sodium tantalum niobium oxide Na2TaNbO6 (space group R-3, rhombohedral) by DFT (PBEsol) → heat of formation -2.64 eV/atom
thorium monoantimonide (space group Fm-3m, cubic) by DFT-LDA (remark: doubtful: it includes the strain energy of another functional's geometry) → heat of formation -0.89 eV/atom
lutetium aluminum gallium boride Lu2AlGaB8 (space group Amm2, orthorhombic) by PET-OMAD-S (machine-learned potential) → heat of formation -0.32 eV/atom
intermetallic RuPt (space group C2/m, monoclinic) by DFT (PBEsol) → heat of formation 0.09 eV/atom
BiScInSbTe6, sheet by DFT (PBE) → heat of formation -0.44 eV/atom
tantalum niobium tungsten sulfide TaNbW2S8 (space group P1, triclinic) by r2SCAN+rVV10 (remark: doubtful: it includes the strain energy of another functional's geometry) → heat of formation -1.09 eV/atom
intermetallic La3Au4Sn4 (space group Immm, orthorhombic) by PET-MAD-S 1.6 (machine-learned potential) → heat of formation -0.79 eV/atom
corundum-type gallium oxide by PBEsol+D3(BJ) (remark: doubtful: it includes the strain energy of another functional's geometry) → heat of formation -1.99 eV/atom; vs measured: Ga2O3 (C2/m): formation enthalpy -259.9 kcal/mol (298 K)